DFT results

| crystal | space group | system | method | result |
|---|---|---|---|---|
| ordered Na2AuSb0.5As0.5 | Amm2 | with the lattice vectors of Na4Ag2SbAs | DFT (PBE) | calculated energy band gap 0.34 eV |
| Mg3MnO4 | C2/m | +1.5% axial strain along [001] at fixed cross-section | rigid-ion Morse (force field) | E_strained − E_unstrained 1.892 meV/atom; stress along the uniaxial loading direction (positive for tension) 4.030 GPa |